reaction Ni(CH2CHCH2)(Cp)* → Ni(CH2CHCH2)* + (Cp)* on Al/Ni-terminated NiAl(110) precovered with 12.8 Al per nm², surface cell area 0.94 nm²; harmonic transition-state theory on r²SCAN+rVV10//rev-vdW-DF2 (remark: the same calculation in rev-vdW-DF2 missed its lab check on clean surfaces' barriers; the surface itself rearranges; the barrier may be far too high, as the path may not begin at the reactant's lowest pose; the saddle has no imaginary mode on a rigid slab; DFT didn't follow the whole path); log10 of the forward rate constant in s⁻¹ (200 °C) -0.5; log10 of the forward rate constant in s⁻¹ (300 °C) 1.7; log10 of the forward rate constant in s⁻¹ (400 °C) 3.2; log10 of the backward rate constant in s⁻¹ (300 °C, per site at unit coverages) -9.1
SiBrCl* → SiBr* + Cl* on Si-terminated ZrSi2(021) (c < a < b); harmonic transition-state theory on r²SCAN+rVV10//rev-vdW-DF2 (remark: the same calculation in rev-vdW-DF2 missed its lab check on barriers; the saddle is mainly another motion than the bond's breaking); log10 of the forward rate constant in s⁻¹ (200 °C) 8.7; log10 of the forward rate constant in s⁻¹ (300 °C) 9.3; log10 of the forward rate constant in s⁻¹ (400 °C) 9.7; log10 of the backward rate constant in s⁻¹ (300 °C, per site at unit coverages) 1.6
reaction Rh(C2H4)2(acac)* → Rh(C2H4)(acac)* + C2H4* on Rh(100), acac: acetylacetonate; harmonic transition-state theory on r²SCAN+rVV10//rev-vdW-DF2 (remark: the same calculation in rev-vdW-DF2 missed its lab check on barriers; DFT didn't follow the whole path); log10 of the forward rate constant in s⁻¹ (200 °C) 11.4; log10 of the forward rate constant in s⁻¹ (300 °C) 11.7; log10 of the forward rate constant in s⁻¹ (400 °C) 11.9; log10 of the backward rate constant in s⁻¹ (300 °C, per site at unit coverages) 2.0; log10 of the reaction probability per collision from the gas (300 °C) 0.0
RuCl2(CO)3* dissociating into RuCl(CO)3* and Cl* on Ru/Si-terminated RuSi (CsCl type) (110) precovered with 3.1 N(CH3)2 per square nanometre, surface cell area 0.97 nm²; harmonic transition-state theory on RPBE//rev-vdW-DF2 (remark: the surface itself rearranges; the barrier may be too high, as the path starts above the reactants' lowest state; may be too fast, as any rise to the separated fragments isn't counted); log10 of the forward rate constant in s⁻¹ (200 °C) 1.2; log10 of the forward rate constant in s⁻¹ (300 °C) 3.1; log10 of the forward rate constant in s⁻¹ (400 °C) 4.5